r2SCAN + spin-orbit coupling gives BCuO₂ (I-42d) (remark: The undoped crystal's own electrons and holes change the coefficient by 10 μV/K or more up to 10¹⁹ per cm³ at 900 K, and the second set's often at heavier doping and lower temperature too. Those values, of which some even have their sign reversed, hang on the gap, and on giving electrons and holes the same relaxation time. r2SCAN usually makes a gap too narrow. HSE06 gives these bands a gap of 2.85 eV; The holes are so heavy that they may hop rather than move in bands, which the calculation assumes) a undoped conductivity over relaxation time (a, 900 K) of 0.035 ×10¹⁸ per Ω m s and a undoped conductivity over relaxation time (c, 900 K) of 0.028 ×10¹⁸ per Ω m s.

r²SCAN gives TiNiSi-type CoMnSi (at 600 K) a median free path (heat carriers) of 16 nm, a median speed (heat carriers) of 3.2 km/s and a median lifetime (heat carriers) of 5.4 ps.

r2SCAN + spin-orbit coupling predicts that As₄Ca₃Ge₂ (P2₁/c) (remark: The undoped crystal's own electrons and holes change the coefficient by 10 μV/K or more up to 10¹⁸ per cm³ at 900 K, and the second set's often at heavier doping and lower temperature too. Those values hang on the gap, and on giving electrons and holes the same relaxation time. r2SCAN usually makes a gap too narrow. In the DFT code and without spin-orbit coupling, HSE06 gives these bands a gap of 1.22 eV) has a undoped Seebeck coefficient (600 K) of -102 μV/K and a undoped Seebeck coefficient (900 K) of -140 μV/K.

r²SCAN predicts that stannite BeCu₂S₄Sn has a rms displacement along one axis at 0 K (Cu) of 0.052 Å, a rms displacement along one axis at 0 K (Be) of 0.069 Å, a rms displacement along one axis at 0 K (Sn) of 0.038 Å and a rms displacement along one axis at 0 K (S) of 0.049 Å.